Task: estimate the harmonic transition-state theory on optB88-vdW//rev-vdW-DF2 result for cyclo[C(CH(CH₃)₂)CHCHC(CH₂)CHCH]* → cyclo[C(C(CH₃)₂)CHCHC(CH₂)CHCH]* + H* on Ru(0001) (remark: the same calculation in rev-vdW-DF2 missed its lab check on barriers).
Answer: log10 of the forward rate constant in s⁻¹ at 200 °C 7.7, log10 of the forward rate constant in s⁻¹ at 300 °C 8.6, log10 of the forward rate constant in s⁻¹ at 400 °C 9.2 and log10(k_rev/s⁻¹) at 300 °C, per site at unit coverages 6.8